DFT results

Task: estimate the PBEsol result for Zr2TaRu6Al3 (Cmmm).
Answer: DOS near E_F (about ±0.4 eV) 0.447 states/eV per atom, G_VRH 95.56 GPa, Hill-averaged Young's modulus 250.4 GPa, ν (Hill average) 0.310, polycrystalline P-wave velocity 5.956 km s⁻¹ and transverse elastic wave velocity in the polycrystal 3.124 km s⁻¹

Task: estimate the r2SCAN result for SnCdTe2 (P3m1).
Answer: computed bandgap energy 0.30 eV

Task: estimate the MACE-MPA-0 (machine-learned potential) result for BaCaIr2Ge6 (Amm2).
Answer: mean atomic volume 21.0 Å³/atom

Q: What does HSE06 give for SrPdAs (P6_3/mmc) (lattice parameters set to SrPdP values)?
A: The lowest zone-center optical phonon frequency (negative if imaginary) is 68.67 1/cm.

Q: What does HSE06 give for W2NiAl3 (R-3m)?
A: The mean atomic volume is 13.6 Å³/atom.

Q: What does r2SCAN+D3(BJ) give for Al2S2ClBr (Cm) (under biaxial strain of -1.2% in the (010) plane)?
A: The lowest zone-center optical phonon frequency (negative if imaginary) is 57.47 1/cm.

Task: estimate the PBEsol result for CsLi2P (R-3m).
Answer: mean atomic volume 24.6 Å³/atom

Q: What does HSE06 give for Zn3PCl3 (Pm)?
A: The bulk modulus K is 29 GPa.

Task: estimate the MS1 result for KNaTiF6 (P312).
Answer: formation energy -3.26 eV/atom

Q: What does PBEsol give for iron tetraboride (FeB4) (Immm)?
A: The formation energy is -0.20 eV/atom.

Task: estimate the HSE06 result for CaGe (Cmcm) (under biaxial strain of -1.5% in the (001) plane).
Answer: mean atomic volume 24.3 Å³/atom

Q: What does PBEsol give for Cd3Hg2Se2Te3 (R3m)?
A: The G_VRH is 14.15 GPa, the Hill-averaged Young's modulus is 38.42 GPa, the C11 is 68.29 GPa, the C12 is 35.59 GPa, the C13 is 31.03 GPa and the C33 is 71.63 GPa.

Q: What does PET-OMAD-S (machine-learned potential) give for PdTe5 (P2/m) (sheared by +3.6% between the [100] and [010] axes)?
A: The E_strain is 4.470 meV per atom and the shear component of the stress tensor is 1.447 GPa.

Task: estimate the r2SCAN result for Cs2SrH4 (I4/mmm) (lattice parameters set to Cs2CaH4 values).
Answer: mean NN distance 2.538 angstrom and average distance from the Sr site to its 6 nearest neighbors 2.349 angstrom

Task: estimate the HSE06 result for YPtP (P-6m2).
Answer: DOS near E_F (about ±0.2 eV) 0.316 states/eV per atom and mean Fermi speed 6.180 10⁵ m/s

Q: What does r2SCAN give for CdHgZn2S4 (Cm) (+1.5% uniaxial strain along [010])?
A: The static k value is 11.3.